First-principles data

La6Ge3N2 (I4/mmm) was studied in HSE06, where its net moment equals 0.00 μB/atom. Within r2SCAN, VCo4Ga3 (I4/mmm) is found to have a bulk modulus of 187 GPa. Within HSE06, Ag2SiP2 (I-42d) is found to have a highest vibration at Γ, without the longitudinal shift, in HSE06 of 520 cm⁻¹. Within r2SCAN, MnCoGa (P-3m1) is found to have a shear modulus of 64 GPa and a Young's modulus of 165 GPa. Within r2SCAN+rVV10, La4IrSe3 (R-3m) is found to have a bulk modulus of 70 GPa. Within r2SCAN, the (30-31) surface of CaCu5-type LaNi5 (P6/mmm) is found to have a surface energy of 1.86 J/m2. The (101) surface plane of HfIrAl5 (P4/mmm) was studied in r2SCAN, where its work function equals 4.00 eV. Within r2SCAN, BaIn2As2 (P2/m) is found to have a net moment of 0.00 μB/atom.